Calculated properties

ordered In0.8Al0.2As in R3m by DFT-PBEsol (remark: without LO-TO splitting) => highest zone-center phonon frequency 349 cm-1
CdSbSnCl in Pmmn by PET-OMAD-S (machine-learned potential) => formation energy -0.30 eV/atom
ordered Sn0.25Si0.25Ge0.5O2 in P2/m, +2.25% shear strain between [001] and [010] by HSE06@PBE => calculated smallest direct gap 3.203 eV
ZrSSe, 2D slab by DFT-HSE06 => calculated band gap 1.17 eV
hexagonal GaN, +1.5% biaxial strain in the (0001) plane by PBE+D3(BJ) => hole mass (harmonic mean over directions) 0.350 m_e, energy relative to the unstrained cell 6.308 meV/atom, mean in-plane stress, positive in tension 5.444 GPa; vs experimental value: unstrained GaN (wurtzite, P63mc): hole mass = 0.8 m_e (approximate)
fluorite-type CoSi2 in Fm-3m, +2.4% uniaxial strain along [111], other dimensions held by DFT-PBEsol => lowest optical phonon at the zone centre (negative if imaginary) 317.0 cm⁻¹
ScAlO3 in R-3c, at 10 GPa by AM05 (remark: doubtful: the differences between the cells may be largely numerical noise or rounding) => hole mass (harmonic mean over directions) 0.919 m_e
Nb2O5 in I4/mmm by SevenNet-0 (machine-learned potential) => formation energy -2.47 eV/atom; vs experimental value: Nb2O5 (high-temperature form, P2/m): formation enthalpy = -454 kcal/mol (298 K)